- LaYb2N3 (#11): r2SCAN meta-GGA density 9.56 g/cm³, energy above competing phases 77 meV/atom, cohesive energy 5.20 eV/atom, states at Fermi level 0.27 per eV per atom
- WB6 (P63/m): r2SCAN meta-GGA density 7.44 g/cm³, energy above competing phases 85 meV/atom, cohesive energy 6.54 eV/atom, states at Fermi level 0.14 per eV per atom
- CaAlC2 (#166): r2SCAN meta-GGA density 2.69 g/cm³, cohesive energy 5.44 eV/atom
- Ba2GdRuO5N (I4mm): r2SCAN meta-GGA density 6.89 g/cm³, energy above competing phases 170 meV/atom, cohesive energy 5.61 eV/atom
- AuGeN (#29): r2SCAN meta-GGA density 10.00 g/cm³, energy above competing phases 147 meV/atom, cohesive energy 3.98 eV/atom, states at Fermi level 0.02 per eV per atom
- BiRuF7 (#58), ISPIN = 1: r2SCAN+rVV10 density 5.93 g/cm³, cohesive energy 3.86 eV/atom, states at Fermi level 1.137 per eV per atom
- Ti2Sn (#194): r2SCAN meta-GGA density 6.52 g/cm³, cohesive energy 4.58 eV/atom, states at Fermi level 0.258 per eV per atom
- W2RuC (#187): r2SCAN meta-GGA density 15.70 g/cm³, energy above competing phases 98 meV/atom, cohesive energy 7.47 eV/atom, states at Fermi level 0.30 per eV per atom
- Ba3YWAs5 (P-1): r2SCAN meta-GGA density 5.59 g/cm³, energy above competing phases 75 meV/atom, cohesive energy 4.39 eV/atom
- Li8RhS6 (#148): r2SCAN meta-GGA density 2.53 g/cm³, energy above competing phases 140 meV/atom, cohesive energy 3.57 eV/atom, states at Fermi level 0.28 per eV per atom
- ReBr2Cl2 (#43): r2SCAN+rVV10 density 5.47 g/cm³, cohesive energy 3.32 eV/atom
- La4NiSb5 (P63/mmc): r2SCAN+rVV10 density 6.63 g/cm³, energy above competing phases 215 meV/atom, cohesive energy 4.64 eV/atom, states at Fermi level 0.27 per eV per atom
- W4Si3 (#191): r2SCAN meta-GGA density 13.95 g/cm³, energy above competing phases 364 meV/atom, cohesive energy 6.39 eV/atom, states at Fermi level 0.34 per eV per atom
- Rh3F4 (#147): r2SCAN meta-GGA density 7.54 g/cm³, energy above competing phases 87 meV/atom, cohesive energy 4.13 eV/atom, states at Fermi level 0.38 per eV per atom
- ScZr8Co9Ni3Sn9 (#157): r2SCAN meta-GGA density 8.05 g/cm³, energy above competing phases 32 meV/atom, cohesive energy 5.01 eV/atom, states at Fermi level 0.21 per eV per atom
- ZrMnFe (#156): r2SCAN meta-GGA density 7.17 g/cm³, energy above competing phases 61 meV/atom, cohesive energy 4.65 eV/atom, states at Fermi level 0.73 per eV per atom